| formula | space group | method | remark | result |
|---|---|---|---|---|
| V(PO4)F | P-1 | r²SCAN+U | - | field gradient Vzz (P) 1.70 ×10²¹ V/m²; field gradient's asymmetry (P) 0.94; field gradient Vzz (F) 11.8 ×10²¹ V/m²; field gradient's asymmetry (F) 0.26 |
| SrZn4 | Cmcm | r2SCAN | - | states at the Fermi level per eV per atom of its element (Sr 4d) 1.06; states at the Fermi level per eV per atom of its element (Zn 3d) 0.007 |
| Li2YAsO | P4/mmm | r2SCAN | - | mean Bader charge (Li) 0.88 e; mean Bader charge (Y) 1.89 e; mean Bader charge (As) -2.02 e; mean Bader charge (O) -1.64 e |
| FeTaSe4 | Pmn21 | r²SCAN+rVV10 | - | states at the Fermi level per eV per atom of its element (Fe 3d) 0.19; states at the Fermi level per eV per atom of its element (Ta 5d) 0.23; states at the Fermi level per eV per atom of its element (Se 4p) 0.16 |
| PrHIBr | P-3m1 | r²SCAN+rVV10 shifted to the HSE06 gap | 4f levels left out | onset of direct absorption at 1 per μm 4.19 eV; calculated onset above band gap 0.15 eV; onset of direct absorption at 10 per μm 4.27 eV; direct absorption at 589 nm 0.00 per μm; efficiency of an ideal solar cell 0.5 μm thick by direct absorption 0.0 % |
| Hf2NbCo | P4/mmm | r2SCAN | - | magnetic moment 0.21 μB/atom |
| KAc2NbO6 | C2/m | r2SCAN | - | mean Bader basin volume (K) 19.0 Å³; mean Bader basin volume (Ac) 21.9 Å³; mean Bader basin volume (Nb) 10.6 Å³; mean Bader basin volume (O) 16.0 Å³ |
| La3ScMg2 | Cmmm | r2SCAN | - | calculated band gap 0.00 eV |
| BiAl2SbO8 | Cmmm | r2SCAN | - | field gradient Vzz (Bi) -28.9 ×10²¹ V/m²; field gradient's asymmetry (Bi) 0.91; quadrupole coupling size (Bi) 295 MHz; highest NQR line (Bi) 45.7 MHz; field gradient Vzz (Al) 1.15 ×10²¹ V/m²; field gradient's asymmetry (Al) 0.64 |
| K2LaIO6 | Fm-3m | r2SCAN | - | distance to the next valence band 0.00 eV |
| Ti4PdSi | P4/mcc | r2SCAN | - | mean Bader basin volume (Ti) 13.7 Å³; mean Bader basin volume (Pd) 21.7 Å³; mean Bader basin volume (Si) 21.1 Å³ |
| Zr2Pt9Ge | P4/mmm | r2SCAN | - | mean Bader basin volume (Zr) 11.3 Å³; mean Bader basin volume (Pt) 17.3 Å³; mean Bader basin volume (Ge) 12.6 Å³ |
| La4CoAg | C2/c | r2SCAN | - | volume 29.7 Å³/atom |
| Hf2Zn3Ga | Pmm2 | r2SCAN | - | interband ε2 (3 eV) 12; interband ε2 (5 eV) 13 |
| La2Pt3Ge4Si | P-4m2 | r2SCAN | - | unscreened plasma energy of free electrons 3.75 eV; least unscreened plasma energy over polarisations 2.69 eV; lowest plasmon 14.49 eV; plasmonic quality −ε1/ε2 at 633 nm 0.09; sunlight absorbed by an opaque piece 42 %; daylight through a 10 nm film 25 % |
| BaMgGeS4 | P21/m | r²SCAN+rVV10 shifted to the HSE06 gap | - | refractive index at long wavelengths 2.23; electronic permittivity 4.98; refractive index at 589 nm 2.32; birefringence at long wavelengths 0.082; birefringence at 589 nm 0.086; Abbe number 19 |